Simulation summary

Compound & Symmetry & Theory & Average DOS within approximately ±0.2 eV of the Fermi level [states/eV per atom] \\
\hline
SnAl$_{2}$ZnLa & I4mm, tetragonal & optB86b-vdW & 0.541 \\